Calculated properties

| compound | space group | system | measured | method | remark | result |
|---|---|---|---|---|---|---|
| polar Pca2₁ ZrO2 containing Y on 6.25% of cation sites together with compensating O-site vacancies on 1.56% of O sites | - | (111) film, +1% biaxial strain, one Zr30Y2O63 SQS | - | LDA | not checked against measurements | unit-cell edge length a 5.236 Å; lattice parameter b 5.052 Å; cell parameter c 5.079 Å |
| tetragonal WSi2 | I4/mmm | C11b-type, under constant hydrostatic compression of 4 GPa | WSi2 (body-centered tetragonal, I4/mmm) at ambient pressure: a = 3.22, c = 7.87 Å (X-ray diffraction) | r²SCAN | - | lattice parameter along the a axis 3.192 Å; cell parameter along the c axis 7.764 Å |
| Ca-Zr co-doped wurtzite AlN with 25% Ca and 25% Zr on the cation sites | - | zero external stress, random alloy modelled by one Al24Ca12Zr12N48 SQS | - | r2SCAN+rVV10 | not checked against measurements | unit-cell edge length a 3.430 Å; cell parameter c 5.135 Å |
| polar orthorhombic (Pca21) HfO2 with Al on 12.5% of the cation sites and compensating vacancies on 3.12% of the O sites | - | (001) film at -2% biaxial strain, one quasi-random Hf28Al4O62 cell | - | LDA | not checked against measurements; a more distorted form of the stress-free polar phase is lower | unit-cell edge length a 5.079 Å; lattice parameter b 4.838 Å; cell parameter c 5.037 Å |
| tetragonal YNi2Ge2 | I4/mmm | - | a = 4.043, c = 9.763 Å (CeAl2Ga2 type) | GGA-PBEsol | - | lattice parameter along the a axis 4.0105 Å; cell parameter along the c axis 9.7092 Å |